Calculated properties

amorphous Ga-Zn oxide (Ga:Zn = 5:1), Ga atom (bonded to 5 O; 3.03 Å from the defect) at interstitial H (charge -1; as H on metal; nearest metals Ga at 1.5 Å, Zn at 2.0 Å, Ga at 3.0 Å, Ga at 3.3 Å and Ga at 3.3 Å) / HSE06 on r2SCAN geometries (remark: such values missed their lab check; a learned potential made the glass; usually not the lowest form at this charge; includes a lasting rearrangement of the glass) / quadrupole coupling C_Q of ⁷¹Ga 7.5 MHz
a-GaZnO (Ga:Zn = 2:1), Ga atom (bonded to 4 O; 2.67 Å from the defect) at interstitial H (charge +1; as a hydroxyl; nearest metals Zn at 2.4 Å, Ga at 2.4 Å, Ga at 2.5 Å, Zn at 2.6 Å and Ga at 2.7 Å) / r2SCAN (remark: such values missed their lab check; a learned potential made the glass; the sign means little, as η is near 1) / quadrupole coupling C_Q of ⁷¹Ga -10.8 MHz / field-gradient asymmetry η 0.91
Ga2O3 (amorphous), Ga atom (bonded to 5 O; 3.32 Å from the defect) at an O vacancy (charge 0; the missing O was bonded to 3 Ga; nearest metals Ga at 2.1 Å, Ga at 2.1 Å, Ga at 2.3 Å, Ga at 3.0 Å and Ga at 3.2 Å) / HSE06 on r2SCAN geometries (remark: such values missed their lab check; a learned potential made the glass) / quadrupole coupling C_Q of ⁷¹Ga 17.8 MHz
a-InGaO (In:Ga = 1:5), Ga atom (bonded to 5 O; 3.23 Å from the defect) at an O vacancy holding one H (charge -1; as H on metal; the missing O was bonded to 1 In and 2 Ga; nearest metals Ga at 1.3 Å, Ga at 1.8 Å, In at 2.4 Å, Ga at 3.1 Å and Ga at 3.6 Å) / HSE06 on r2SCAN geometries (remark: such values missed their lab check; a learned potential made the glass; the structure isn't a minimum in HSE06; it may ionize in a larger cell; metals trap two of the electrons, and in HSE06 such forms are almost never as stable as charge +1) / quadrupole coupling C_Q of ⁷¹Ga -12.9 MHz
a-InGaZnO (In:Ga:Zn = 2:3:1), Ga atom (bonded to 4 O; 3.51 Å from the defect) at an O vacancy holding one H (charge -1; as H on metal; the missing O was bonded to 2 In and 2 Ga; nearest metals Ga at 1.8 Å, In at 2.4 Å, Ga at 2.5 Å, In at 3.1 Å and In at 3.3 Å) / r2SCAN (remark: such values missed their lab check; a learned potential made the glass; it may ionize in a larger cell; metals trap two of the electrons, and in HSE06 such forms are almost never as stable as charge +1) / quadrupole coupling C_Q of ⁷¹Ga -22.2 MHz / field-gradient asymmetry η 0.62